formula, space group, case, theory, remark, CBM effective mass [m_e]
Hf₂Zr₂S₇Se, P3m1, "+2% uniaxial strain along [0001], other dimensions held", r²SCAN, -, 0.68
Ga2BPAs2, Imm2, +3% biaxial strain in the (001) plane, LDA, doubtful: the gap is so narrow that the bands may be inverted, 0.31
C6H2B2Cl2Se4, P-1, "-3% biaxial strain in the (001) plane, other dimensions held", LDA, doubtful, 1.25
Zn₂HgTe₃, P1, -, HSE06, -, 0.08
Zn3Cd5S8, Pm, -, r²SCAN, -, 0.17
LaLuSc₂Se₆, P3m1, -4.5% uniaxial strain along [1-100], r²SCAN, doubtful, 0.79
Lu₃Cu₃SeS₅, P31m, +4.5% shear strain between [1-100] and [11-20], PBEsol, doubtful, 0.60
monoclinic Cu₂SiS₃, -, -, HSE12, -, 0.29
AgHgSI, Pmma, +0.8% biaxial strain in the (001) plane, WC, -, 0.24
PbGaBO₄, Pnma, -, revTPSS, -, 0.71
InAl₂As₃, Imm2, "+2% uniaxial strain along [001], other dimensions held", LDA, -, 0.07
GeSn2Zn3O6, P4mm, at 2 GPa, LDA, -, 0.68